[DFT (r2SCAN)] Zr12Sn3TcO32 (Fmm2): density = 6.23 g/cm³, energy relative to the most stable decomposition products = 59 meV per atom, atomisation energy per atom = 6.85 eV atom⁻¹
[DFT (r2SCAN)] Ca5ScS6 (P-3m1): calculated E_g = 0.00 eV
[DFT (r2SCAN)] Fe4B (P-42_1c), (112) surface: surface energy per unit area = 2.20 J/m²
[hybrid DFT (HSE06)] ordered Hg0.5Cd0.5O (P4_122): E_f = -0.64 eV atom⁻¹
[DFT (r2SCAN)] Ba2Ca13Pt6In3 (C2/m): E_f = -0.76 eV atom⁻¹
[hybrid DFT (HSE06)] Sr2BiInO6 (P21/c): calculated min. direct gap = 2.20 eV, calculated energy gap including spin-orbit interaction = 2.21 eV
[DFT (r2SCAN)] Zn2Al2Se5 (P2_1): E_f = -0.95 eV atom⁻¹
[r²SCAN+rVV10] scandium monotelluride (P-3m1): average surface energy γ_avg of the Wulff particle = 0.73 J/m², surface area fraction of the dominant form on the equilibrium crystal shape = 50 %, particle flatness (Wulff model) = 1, Wulff shape elongation = 1.16, sphericity of the Wulff shape = 0.90, formation energy of a 5 nm nanoparticle = -1.173 eV atom⁻¹
[DFT (r2SCAN)] ω-phase FeCu2Al7, (102) surface, non-spin-polarized: surface energy per unit area = 1.56 J/m²
[r²SCAN+U] Sr2VO4 (I4/mmm): elastic shear modulus = 78 GPa, modulus of elasticity = 196 GPa
[DFT (r2SCAN)] ordered Sr0.5Ca0.5YCoRuSi2 (P4mm): E_f = -0.67 eV atom⁻¹
[DFT (r2SCAN)] ordered Hf0.25Zr0.75O2 (P-42m): E_f = -3.73 eV atom⁻¹
[DFT (r2SCAN)] Sc2ZrWOs4 (P4/mmm), (312) surface: E_vac − E_F = 3.64 eV
[DFT (r2SCAN)] Ir2Si (P6_3/mmc), non-spin-polarized: density = 16.81 g/cm³, atomisation energy per atom = 6.62 eV atom⁻¹, DOS at the Fermi level = 0.506 per eV per atom [experiment: Ir2Si (Pnma): density 17.066 g/cm³ (X-ray)]
[DFT (r2SCAN)] LiGeTaO5 (P2_1/c): bulk modulus B = 116 GPa
[r²SCAN+U] WO3 (Pmn21): magnetic moment per atom = 0.00 μB/atom
[DFT (r2SCAN)] Co7Ge4 (P63/mmc): volume per atom = 11.8 Å³/atom
[DFT (r2SCAN)] antiperovskite Ba3PbN, (111) surface: E_vac − E_F = 2.61 eV
[DD-RSH-CAM with spin-orbit coupling] Li3Cu2Al5S10 (I-42d): calculated lowest direct band-to-band transition energy minus band gap in DD-RSH-CAM = 0.07 eV
[r²SCAN+rVV10] ordered Na0.75Li0.25BaTeF (P-42m): density = 4.75 g/cm³, energy relative to the most stable decomposition products = 37 meV per atom, atomisation energy per atom = 4.26 eV atom⁻¹
[DFT (r2SCAN)] Nb2Co3Ge (P6_3/mmc): energy of the lowest non-ferromagnetic order relative to the ferromagnetic state = 44 meV per magnetic atom
[r²SCAN+rVV10] Ag2HgGeSe2S2 (C2), (110) surface: surface energy per unit area = 0.43 J/m²
[the study of a defect (r²SCAN+rVV10, against HSE06's band edges)] AlAsS (Pbam), P substituting for S (PS): defect formation energy at mid-gap under the most favorable growth conditions = 0.36 eV
[DFT (r2SCAN)] LiNi8Ga3O16 (C2): volume per atom = 9.7 Å³/atom
[DFT (r2SCAN)] In3(PO4)2 (I-43d): density = 5.10 g/cm³, energy relative to the most stable decomposition products = -6 meV per atom, atomisation energy per atom = 4.91 eV atom⁻¹ [experiment: In3(PO4)2 (cubic): density 5.12 g/cm³ (calculated from X-ray cell)]
[the study of a defect in DD-RSH-CAM (with r²SCAN+rVV10's lattice and size correction)] Ga3BO6 (Pnma), H interstitial (H_i): interstitial H donor level below the CBM (DD-RSH-CAM) = 0.53 eV, acceptor charge transition level (CTL) of the defect above E_V in DD-RSH-CAM = 6.15 eV, distance of the deepest charge transition level from the closer band edge, calculated with DD-RSH-CAM = 0.53 eV, H⁺ interstitial formation energy for E_F at the top of the valence band (DD-RSH-CAM, chemical potential set by H2 gas) = -3.92 eV
[DFT (r2SCAN)] trigonal lithium sodium sulfate: magnetic moment per atom = 0.00 μB/atom
[hybrid DFT (HSE06)] LaAgTa2O7 (Imma): calculated E_g = 2.90 eV
[RPBE] Ni2RuRe3O12 (Cmmm), (010) surface: H adsorption energy (RPBE) = -0.62 eV, ΔE_ads(OH) at the RPBE level = -0.04 eV, RPBE ΔΔE_ads (H − OH) = -0.57 eV
[hybrid DFT (HSE06)] ordered CdTe0.5Se0.25S0.25 (Pm): calculated E_g = 0.98 eV
[r²SCAN+rVV10] Ba3Ca2As2Te2 (R-3m): bulk modulus B = 36 GPa
[DFT (r2SCAN)] ordered Ge0.25Si0.75 (P-3m1), (0001) surface: surface energy per unit area = 1.32 J/m²